First-principles data

Compound & System & Functional & Remark & Result \\
\hline
amorphous SiO2 with 4.1 OH per nm² & reaction [C5H9O2]* + MoO2Cl2 → Cl* + [C5H9O2]MoO2Cl at a full inhibitor layer of pivalic acid (bound by tBuCOOH + OH* → C5H9O2* + H2O; 2.8 per nm²), 1.45 nm² cell, gas at 10 Pa & transition-state theory on rev-vdW-DF2//r2SCAN+rVV10 & not checked against measurements; one patch of a glass that a learned potential made; the slab has a lower form; with estimated vibrations & log₁₀ of the net reaction rate per surface site (s⁻¹) at 250 °C, side reactions ignored -12.7; log₁₀ of the net reaction rate per surface site (s⁻¹) at 400 °C, side reactions ignored -10.0; log₁₀ of the net reaction rate per surface site (s⁻¹) at 550 °C, side reactions ignored -8.3 \\
hydroxylated monoclinic ZrO2(-111), with 4.5 bridging OH per nm², carrying the product of O-H* + MoO2Cl2 → O-MoO2Cl* + HCl & reaction MoO2Cl* + H2 → MoHOCl(OH)*, lateral cell area 1.33 nm², under 10 Pa of gas & transition-state theory on rev-vdW-DF2//r2SCAN+rVV10 & not checked against measurements; the precursor's own reaction is doubtful; the product can fall back, so it assumes a further step that takes 1 s; with estimated vibrations & log₁₀ of the net reaction rate per surface site (s⁻¹) at 150 °C, side reactions ignored -18.8; log₁₀ of the net reaction rate per surface site (s⁻¹) at 250 °C, side reactions ignored -17.4; log₁₀ of the net reaction rate per surface site (s⁻¹) at 350 °C, side reactions ignored -16.5; log₁₀ of the net reaction rate per surface site (s⁻¹) at 450 °C, side reactions ignored -15.8 \\
amorphous Al2O3 with 7.2 OH per nm² & reaction O-H* + MoO2Cl2 → O-MoO2Cl* + HCl at a full inhibitor layer of bis(dimethylamino)dimethylsilane (bound by SiMe2(NMe2)2 + H* → SiC4H12N* + C2H7N; 1.8 per nm²), less one molecule per cell,, 1.11 nm² cell, gas at 10 Pa & transition-state theory on optB88-vdW//r2SCAN+rVV10 & not checked against measurements; one patch of a glass that a learned potential made; the slab has a lower form; with estimated vibrations & log₁₀ of the net reaction rate per surface site (s⁻¹) at 250 °C, side reactions ignored 4.2; log₁₀ of the net reaction rate per surface site (s⁻¹) at 400 °C, side reactions ignored 4.1; log₁₀ of the net reaction rate per surface site (s⁻¹) at 550 °C, side reactions ignored 3.7 \\
amorphous Si3N4 with 4.3 NH2 and 4.3 NH per 100 Å² of surface & reaction [C2H3O2]* + Ru(EtCp)(NC4H4) → EtCp* + [C2H3O2]Ru(NC4H4) (Ru(EtCp)(NC4H4) = (ethylcyclopentadienyl)(pyrrolyl)ruthenium) at a full inhibitor layer of acetic acid (bound by AcOH + NH2* → C2H3O2* + NH3; 4.3 per nm²), lateral cell area 1.16 nm², under 10 Pa of gas & transition-state theory on rev-vdW-DF2//r2SCAN+rVV10 & not checked against measurements; from a constrained structure, not a true saddle; its edge-sharing tetrahedra may be unusually reactive; one patch of a glass that a learned potential made; the final products' energy is unknown; the slab has a lower form; with estimated vibrations & log₁₀ of the net reaction rate per surface site (s⁻¹) at 150 °C, side reactions ignored -58.5; log₁₀ of the net reaction rate per surface site (s⁻¹) at 250 °C, side reactions ignored -47.6; log₁₀ of the net reaction rate per surface site (s⁻¹) at 350 °C, side reactions ignored -40.3 \\
clean Mo(110) surface & reaction MoCl5 → MoCl4* + Cl* at a full inhibitor layer of trimethoxy(propyl)silane (bound by Si(nPr)(OMe)3 → SiC5H13O2* + CH2O* + ½ H2; 2.0 per nm²), less one molecule per cell,, lateral cell area 1.54 nm², under 10 Pa of gas & transition-state theory on optB88-vdW//r2SCAN+rVV10 & not checked against measurements; its electronic state is in doubt; the product can fall back, so it assumes a further step that takes 1 s; with estimated vibrations & log₁₀ of the net reaction rate per surface site (s⁻¹) at 250 °C, side reactions ignored -1.3; log₁₀ of the net reaction rate per surface site (s⁻¹) at 400 °C, side reactions ignored -1.0; log₁₀ of the net reaction rate per surface site (s⁻¹) at 550 °C, side reactions ignored -0.8 \\
amorphous TiO2 surface with an OH density of 4.1 nm⁻² & reaction O-H* + Ru(EtCp)2 → O-Ru(EtCp)* + EtCpH (Ru(EtCp)2 = bis(ethylcyclopentadienyl)ruthenium) at a full inhibitor layer of aniline (bound by aniline + OH* → C6H6N* + H2O; 2.7 per nm²), lateral cell area 1.46 nm², under 10 Pa of gas & transition-state theory on optB88-vdW//r2SCAN+rVV10 & not checked against measurements; one patch of a glass that a learned potential made; with estimated vibrations & log₁₀ of the net reaction rate per surface site (s⁻¹) at 150 °C, side reactions ignored -16.4; log₁₀ of the net reaction rate per surface site (s⁻¹) at 250 °C, side reactions ignored -12.2; log₁₀ of the net reaction rate per surface site (s⁻¹) at 350 °C, side reactions ignored -10.5 \\
bare Ru(0001) & reaction MoO2Cl2 → MoOCl2* + O* at a full inhibitor layer of acetic acid (bound by AcOH → C2H3O2* + ½ H2; 7.6 per nm²), 1.57 nm² cell, gas at 10 Pa & transition-state theory on rev-vdW-DF2//r2SCAN+rVV10 & not checked against measurements; the adsorbed precursor is ionized, so this holds only at about one per cell; the inhibitors move aside, over an unknown barrier; the product can fall back, so it assumes a further step that takes 1 s; with estimated vibrations & log₁₀ of the net reaction rate per surface site (s⁻¹) at 250 °C, side reactions ignored -29.4; log₁₀ of the net reaction rate per surface site (s⁻¹) at 400 °C, side reactions ignored -25.9; log₁₀ of the net reaction rate per surface site (s⁻¹) at 550 °C, side reactions ignored -23.6 \\
clean W(110) surface & reaction HfCp(OMe)3 → C8H13HfO3* + H* (by C-H scission; HfCp(OMe)3 = (cyclopentadienyl)trimethoxohafnium) at a full inhibitor layer of acetic acid (bound by AcOH → C2H3O2* + ½ H2; 7.4 per nm²), less one molecule per cell,, lateral cell area 1.48 nm², under 10 Pa of gas & transition-state theory on optB88-vdW//r2SCAN+rVV10 & not checked against measurements; other bonds change too; with estimated vibrations & log₁₀ of the net reaction rate per surface site (s⁻¹) at 150 °C, side reactions ignored -21.5; log₁₀ of the net reaction rate per surface site (s⁻¹) at 250 °C, side reactions ignored -18.8; log₁₀ of the net reaction rate per surface site (s⁻¹) at 350 °C, side reactions ignored -16.9 \\
amorphous HfO2 with 6.7 OH per nm² & reaction C4H12NOSi* + H2O → C4H13NOSi + OH* at a full inhibitor layer of bis(dimethylamino)dimethylsilane (bound by SiMe2(NMe2)2 + H* → SiC4H12N* + C2H7N; 1.7 per nm²), 1.19 nm² cell, gas at 10 Pa & transition-state theory on HSE06-D3(BJ)//r2SCAN+rVV10 & r2SCAN+rVV10 missed its lab check on layers' densities and losses; one patch of a glass that a learned potential made & log₁₀ of the net reaction rate per surface site (s⁻¹) at 150 °C, side reactions ignored -5.9; log₁₀ of the net reaction rate per surface site (s⁻¹) at 250 °C, side reactions ignored -3.4; log₁₀ of the net reaction rate per surface site (s⁻¹) at 350 °C, side reactions ignored -1.7; log₁₀ of the net reaction rate per surface site (s⁻¹) at 450 °C, side reactions ignored -0.5 \\
clean Pt(111) surface & reaction [C4H9S]* + MoO2Cl2 → Cl* + [C4H9S]MoO2Cl at a full inhibitor layer of butanethiol (bound by BuSH → C4H9S* + ½ H2; 5.4 per nm²), less one molecule per cell,, lateral cell area 1.67 nm², under 10 Pa of gas & transition-state theory on optB88-vdW//r2SCAN+rVV10 & not checked against measurements; from a constrained structure, not a true saddle; the adsorbed precursor is ionized, so this holds only at about one per cell; the products lie above the transition state; the separated products may be too high; the top may be a constrained point on the way into the layer; with estimated vibrations & log₁₀ of the net reaction rate per surface site (s⁻¹) at 250 °C, side reactions ignored -8.1; log₁₀ of the net reaction rate per surface site (s⁻¹) at 400 °C, side reactions ignored -5.0; log₁₀ of the net reaction rate per surface site (s⁻¹) at 550 °C, side reactions ignored -3.1 \\
non-crystalline RuO2 skin on Ru(0001) carrying 3.8 OH groups per nm² (native oxide of ruthenium, modelled) & reaction SiMe3(NMe2) → C5H14NSi* + H* (by C-H scission; SiMe3(NMe2) = (dimethylamino)trimethylsilane), lateral cell area 1.57 nm², under 10 Pa of gas & transition-state theory on r2SCAN+rVV10 & this method missed its lab check on sticking probabilities; a by-product's leaving isn't counted; includes a change of the surface's moments; includes a rearrangement of the surface; one patch of a glass that a learned potential made; with estimated vibrations & log₁₀ of the net reaction rate per surface site (s⁻¹) at 150 °C, side reactions ignored -1.0; log₁₀ of the net reaction rate per surface site (s⁻¹) at 250 °C, side reactions ignored 0.6; log₁₀ of the net reaction rate per surface site (s⁻¹) at 350 °C, side reactions ignored 0.4; log₁₀ of the net reaction rate per surface site (s⁻¹) at 450 °C, side reactions ignored 0.3 \\
native copper oxide modeled as Cu2O(100) with 5.6 bridging OH nm⁻² & reaction [C2H3O2]* + Ru(EtCp)2 → EtCp* + [C2H3O2]Ru(EtCp)* (Ru(EtCp)2 = bis(ethylcyclopentadienyl)ruthenium) at a full inhibitor layer of acetic acid (bound by AcOH + OH* → C2H3O2* + H2O; 5.6 per nm²), lateral cell area 1.43 nm², under 10 Pa of gas & transition-state theory on HSE06-D3(BJ)//r2SCAN+rVV10 & not checked against measurements; a higher saddle may lie on the way; a surface atom is drawn up, over an unknown barrier; no saddle was found; the product can fall back, so it assumes a further step that takes 1 s; the products lie above the transition state; with estimated vibrations & log₁₀ of the net reaction rate per surface site (s⁻¹) at 150 °C, side reactions ignored -60.1; log₁₀ of the net reaction rate per surface site (s⁻¹) at 250 °C, side reactions ignored -51.2; log₁₀ of the net reaction rate per surface site (s⁻¹) at 350 °C, side reactions ignored -45.2 \\